Calculated properties

rev-vdW-DF2 run on one Cl-for-Si substitution 0.5 Å deep in tetragonal MoSi₂(112) with Si termination, Cl moves off-site on relaxation (remark: this method missed its lab check on pure metals) finished: formation energy of substitutional Cl on the Si site relative to HCl(g) − 1/2 H₂(g) and Si(s) = -0.33 eV, segregation energy relative to the equivalent site 4.4 Å below the surface (negative if this site is favored) = -3.85 eV